First-principles data

DD-r2SCAN gives a Se substitutional in Si (silicon) (in its lowest form at each charge) a one third of the trace of the isotropic elastic dipole tensor, Tr(P)/3, in the 0 charge state (positive if the defect expands the lattice) of 2.6 eV.